Simulation summary

r²SCAN run on niobium copper arsenide Nb₂CuAs [P2₁/m] finished: electron occupation of the 4p subshell per arsenic atom = 3.7, occupied As 4p band center relative to the Fermi level = -5.05 eV
r²SCAN run on intermetallic Ba₂Ag₄Zn₃In [P4̄m2] finished: electron occupation of the 5s subshell per indium atom = 1.6, occupied In 5s band center relative to the Fermi level = -5.33 eV, electron occupation of the 5p subshell per indium atom = 2.9, occupied In 5p band center relative to the Fermi level = -2.15 eV
r²SCAN+rVV10 run on yttrium rhodium gold telluride Y₆Rh₂AuTe₃ [C2/m] finished: electron occupation of the 4d subshell per yttrium atom = 2.0, occupied Y 4d band center relative to the Fermi level = -2.57 eV, electron occupation of the 4d subshell per rhodium atom = 8.5, occupied Rh 4d band center relative to the Fermi level = -2.50 eV, electron occupation of the 5d subshell per gold atom = 9.6, occupied Au 5d band center relative to the Fermi level = -5.35 eV
r²SCAN+rVV10 run on silver cadmium chloride AgCdCl₄ [P2₁/c] finished: electron occupation of the 4d subshell per silver atom = 9.5, centroid of the occupied Ag 4d PDOS (E_VBM = 0) = -3.19 eV, electron occupation of the 4d subshell per cadmium atom = 10, centroid of the occupied Cd 4d PDOS (E_VBM = 0) = -7.28 eV, electron occupation of the 3p subshell per chlorine atom = 5.5, centroid of the occupied Cl 3p PDOS (E_VBM = 0) = -2.35 eV
r²SCAN run on thallium silver fluoride TlAg₂F₆ [P2₁/c] finished: electron occupation of the 6s subshell per thallium atom = 0.7, occupied Tl 6s band center relative to the Fermi level = -6.71 eV, electron occupation of the 6p subshell per thallium atom = 0.5, occupied Tl 6p band center relative to the Fermi level = -4.66 eV, electron occupation of the 4d subshell per silver atom = 9.6, occupied Ag 4d band center relative to the Fermi level = -1.92 eV
r²SCAN+rVV10 run on C₃₀H₂₄Cl₂N₈O₂ [P1̄] finished: electron occupation of the 2p subshell per nitrogen atom = 3.3, centroid of the occupied N 2p PDOS (E_VBM = 0) = -4.13 eV, electron occupation of the 3p subshell per chlorine atom = 5.1, centroid of the occupied Cl 3p PDOS (E_VBM = 0) = -3.14 eV
r²SCAN run on intermetallic YbRhSn [P6̄2m] finished: electron occupation of the 5s subshell per tin atom = 1.2, occupied Sn 5s band center relative to the Fermi level = -7.79 eV, electron occupation of the 5p subshell per tin atom = 2.5, occupied Sn 5p band center relative to the Fermi level = -2.97 eV
r²SCAN run on intermetallic Ti₂MnGa₂ [P4/mbm] finished: electron occupation of the 3d subshell per titanium atom = 2.9, occupied Ti 3d band center relative to the Fermi level = -1.42 eV, electron occupation of the 3d subshell per manganese atom = 5.6, occupied Mn 3d band center relative to the Fermi level = -2.66 eV, electron occupation of the 4s subshell per gallium atom = 1.2, occupied Ga 4s band center relative to the Fermi level = -6.91 eV
r²SCAN run on silver ruthenium fluoride Ag₂RuF₆ [P4₂/mnm] finished: electron occupation of the 4d subshell per silver atom = 9.9, centroid of the occupied Ag 4d PDOS (E_VBM = 0) = -1.62 eV, electron occupation of the 4d subshell per ruthenium atom = 5.6, centroid of the occupied Ru 4d PDOS (E_VBM = 0) = -4.00 eV, electron occupation of the 2p subshell per fluorine atom = 5.6, centroid of the occupied F 2p PDOS (E_VBM = 0) = -5.21 eV
r²SCAN run on intermetallic Sc₂MgAu₆ [C2/m] finished: electron occupation of the 3d subshell per scandium atom = 1.9, occupied Sc 3d band center relative to the Fermi level = -2.58 eV, electron occupation of the 5d subshell per gold atom = 9.7, occupied Au 5d band center relative to the Fermi level = -4.80 eV
r²SCAN+rVV10 run on intermetallic CaLaY₂Bi₄ [P2/m] finished: electron occupation of the 6p subshell per bismuth atom = 4.0, occupied Bi 6p band center relative to the Fermi level = -1.43 eV
r²SCAN+U run on Rb2UCl5F [Cm] finished: electron occupation of the 4p subshell per rubidium atom = 6.0, centroid of the occupied Rb 4p PDOS (E_VBM = 0) = -10.24 eV, electron occupation of the 6d subshell per uranium atom = 1.6, centroid of the occupied U 6d PDOS (E_VBM = 0) = -3.65 eV, electron occupation of the 5f subshell per uranium atom = 2.8, centroid of the occupied U 5f PDOS (E_VBM = 0) = -0.88 eV
r²SCAN+rVV10 run on TlHgSbTe₃ [Cmc2₁] finished: electron occupation of the 6s subshell per thallium atom = 1.9, centroid of the occupied Tl 6s PDOS (E_VBM = 0) = -5.16 eV, electron occupation of the 6p subshell per thallium atom = 1.2, electron occupation of the 5d subshell per mercury atom = 9.9, centroid of the occupied Hg 5d PDOS (E_VBM = 0) = -7.22 eV, electron occupation of the 5s subshell per antimony atom = 1.9
r²SCAN+rVV10 run on strontium lanthanum magnesium telluride Sr₃La₃MgTe₈ [R3̄m] finished: electron occupation of the 5d subshell per lanthanum atom = 1.9, electron occupation of the 4f subshell per lanthanum atom = 0.2, occupied La 4f band center relative to the Fermi level = -2.68 eV, electron occupation of the 5s subshell per tellurium atom = 1.7, occupied Te 5s band center relative to the Fermi level = -11.61 eV, electron occupation of the 5p subshell per tellurium atom = 4.9
r²SCAN run on hafnium zirconium nickel silicide HfZrNiSi₂ [C2/m] finished: electron occupation of the 5d subshell per hafnium atom = 3.2, occupied Hf 5d band center relative to the Fermi level = -2.87 eV, electron occupation of the 4d subshell per zirconium atom = 3.2, occupied Zr 4d band center relative to the Fermi level = -2.13 eV, electron occupation of the 3d subshell per nickel atom = 8.9, occupied Ni 3d band center relative to the Fermi level = -2.58 eV
r²SCAN+U run on rubidium potassium plutonium iodide RbK₂PuI₆ [R3] finished: electron occupation of the 4p subshell per rubidium atom = 6.0, centroid of the occupied Rb 4p PDOS (E_VBM = 0) = -10.01 eV, electron occupation of the 3p subshell per potassium atom = 6.0, centroid of the occupied K 3p PDOS (E_VBM = 0) = -12.85 eV, electron occupation of the 6d subshell per plutonium atom = 2.0, electron occupation of the 5f subshell per plutonium atom = 5.3
r²SCAN run on MgAl₂(AsO₄)₂(OH)₂·8H₂O [P1̄] finished: electron occupation of the 4p subshell per arsenic atom = 1.2, centroid of the occupied As 4p PDOS (E_VBM = 0) = -4.41 eV, electron occupation of the 2p subshell per oxygen atom = 5.1, centroid of the occupied O 2p PDOS (E_VBM = 0) = -2.87 eV
r²SCAN+rVV10 run on nickel tantalum telluride NiTa₄Te₄ [Pbam] finished: electron occupation of the 3d subshell per nickel atom = 8.6, occupied Ni 3d band center relative to the Fermi level = -3.26 eV, electron occupation of the 5d subshell per tantalum atom = 4.1, occupied Ta 5d band center relative to the Fermi level = -2.64 eV, electron occupation of the 5s subshell per tellurium atom = 1.8, occupied Te 5s band center relative to the Fermi level = -11.47 eV
r²SCAN run on BaCrTeO₆ [C2] finished: electron occupation of the 5p subshell per tellurium atom = 1.2, centroid of the occupied Te 5p PDOS (E_VBM = 0) = -5.95 eV, electron occupation of the 2p subshell per oxygen atom = 5.0, centroid of the occupied O 2p PDOS (E_VBM = 0) = -3.14 eV
r²SCAN run on ScPt2Ga [I4/mmm] finished: electron occupation of the 4p subshell per gallium atom = 2.4, occupied Ga 4p band center relative to the Fermi level = -4.11 eV
r²SCAN run on intermetallic CaPtAu [Imma] finished: electron occupation of the 5d subshell per platinum atom = 9.3, occupied Pt 5d band center relative to the Fermi level = -3.03 eV, electron occupation of the 5d subshell per gold atom = 9.7, occupied Au 5d band center relative to the Fermi level = -5.01 eV
r²SCAN+rVV10 run on lithium thallium tin sulfide LiTlSnS₂ [C2/m] finished: electron occupation of the 3p subshell per sulfur atom = 4.8, centroid of the occupied S 3p PDOS (E_VBM = 0) = -2.77 eV
r²SCAN+rVV10 run on C₁₃H₁₁ClN₂O₂ [P2₁] finished: electron occupation of the 2p subshell per nitrogen atom = 2.7, centroid of the occupied N 2p PDOS (E_VBM = 0) = -5.42 eV, electron occupation of the 3p subshell per chlorine atom = 5.1, centroid of the occupied Cl 3p PDOS (E_VBM = 0) = -3.30 eV
r²SCAN+rVV10 run on C15H17NO4 [P21] finished: electron occupation of the 2p subshell per carbon atom = 2.7, centroid of the occupied C 2p PDOS (E_VBM = 0) = -5.59 eV, electron occupation of the 1s subshell per hydrogen atom = 0.7, centroid of the occupied H 1s PDOS (E_VBM = 0) = -5.94 eV, electron occupation of the 2p subshell per oxygen atom = 4.4, centroid of the occupied O 2p PDOS (E_VBM = 0) = -4.59 eV
r²SCAN+U run on silver iron chromium oxide AgFeCr₂O₈ [P3̄m1] finished: electron occupation of the 4d subshell per silver atom = 9.9, centroid of the occupied Ag 4d PDOS (E_VBM = 0) = -1.00 eV, electron occupation of the 3d subshell per iron atom = 5.6, centroid of the occupied Fe 3d PDOS (E_VBM = 0) = -6.43 eV, electron occupation of the 3d subshell per chromium atom = 3.9, centroid of the occupied Cr 3d PDOS (E_VBM = 0) = -4.40 eV
r²SCAN+U run on gadolinium manganese chromium oxide Gd₂MnCrO₆ [P2₁/c] finished: electron occupation of the 5d subshell per gadolinium atom = 1.2, centroid of the occupied Gd 5d PDOS (E_VBM = 0) = -4.14 eV, electron occupation of the 4f subshell per gadolinium atom = 7.1, centroid of the occupied Gd 4f PDOS (E_VBM = 0) = -3.70 eV, electron occupation of the 3d subshell per chromium atom = 4.1, centroid of the occupied Cr 3d PDOS (E_VBM = 0) = -2.69 eV
r²SCAN+U+rVV10 run on rubidium mercury manganese bromide RbHgMnBr₅ [C2/c] finished: electron occupation of the 4p subshell per bromine atom = 5.6, centroid of the occupied Br 4p PDOS (E_VBM = 0) = -1.54 eV
r²SCAN+rVV10 run on Rb5CmO4 [Pmmn] finished: electron occupation of the 4p subshell per rubidium atom = 5.9, centroid of the occupied Rb 4p PDOS (E_VBM = 0) = -11.30 eV, per-atom curium 6d orbital population (occupied states) = 1.6, ε_6d − E_VBM (Cm, occupied states) = -1.87 eV, per-atom curium 5f orbital population (occupied states) = 7.1, ε_5f − E_VBM (Cm, occupied states) = -0.84 eV
r²SCAN run on LaCeMn₂Sb₂O₂ [P4mm] finished: electron occupation of the 4f subshell per cerium atom = 1.2, centroid of the occupied Ce 4f PDOS (E_VBM = 0) = -0.47 eV, electron occupation of the 3d subshell per manganese atom = 5.5, centroid of the occupied Mn 3d PDOS (E_VBM = 0) = -3.69 eV, electron occupation of the 5s subshell per antimony atom = 1.6, centroid of the occupied Sb 5s PDOS (E_VBM = 0) = -9.88 eV
r²SCAN run on europium tin fluoride EuSnF₇ [P2₁/c] finished: electron occupation of the 5d subshell per europium atom = 0.9, centroid of the occupied Eu 5d PDOS (E_VBM = 0) = -3.23 eV, electron occupation of the 4f subshell per europium atom = 6.1, centroid of the occupied Eu 4f PDOS (E_VBM = 0) = -0.55 eV, electron occupation of the 5s subshell per tin atom = 0.5, centroid of the occupied Sn 5s PDOS (E_VBM = 0) = -6.64 eV
r²SCAN+rVV10 run on TmHBrCl [P6₃mc] finished: electron occupation of the 5d subshell per thulium atom = 1.9, electron occupation of the 1s subshell per hydrogen atom = 1.2, centroid of the occupied H 1s PDOS (E_VBM = 0) = -2.37 eV, electron occupation of the 4p subshell per bromine atom = 5.3, centroid of the occupied Br 4p PDOS (E_VBM = 0) = -1.98 eV, electron occupation of the 3p subshell per chlorine atom = 5.4
r²SCAN run on intermetallic ScMgAl [P6₃/mmc] finished: electron occupation of the 3d subshell per scandium atom = 1.9, occupied Sc 3d band center relative to the Fermi level = -1.19 eV, electron occupation of the 3p subshell per aluminum atom = 3.1, occupied Al 3p band center relative to the Fermi level = -1.89 eV